CaF2 (Fm-3m), vacancy of Ca, charge -2, atom: Ca with 8 F at 2.25 to 2.40 Å, 3.8 Å from the defect
functional: r²SCAN ΔSCF
remark: such values missed their lab check, which had only other elements
Ca 2p core-level shift (CLS) referenced to the ideal bulk crystal: -1.08 eV
initial-state component of the calcium 2p XPS chemical shift, referenced to the defect-free host: -1.07 eV
screening contribution to the Ca 2p binding-energy shift with respect to the pristine crystal: -0.01 eV